DFT results

HfS2 (P-3m1) with Nb on 2.08% of the Hf sites (3.1×10²⁰ cm⁻³), bulk layered crystal, periodic array of neutral dopants, at the undoped r2SCAN+rVV10 lattice, site symmetry 2/m, no spin-orbit coupling by LAK on r2SCAN+rVV10 geometries (remark: not checked against measurements) => computed band gap of the undoped host 1.620 eV